Simulation summary

Task: estimate the LDA result for Ga3P2Sb (I-4m2) (at 1.5 GPa).
Answer: volume 22 Å³/atom

Task: estimate the vdW-DF3-opt1 result for Zr2Ti2PbSb (I4mm).
Answer: volume 21 Å³/atom

Task: estimate the PBEsol+D3 result for K2NaAuO (P4/mmm).
Answer: volume 24 Å³/atom

Q: What does optB86b-vdW give for GeBi2Se4 (R-3m) (at 1 GPa)?
A: The volume is 26 Å³/atom.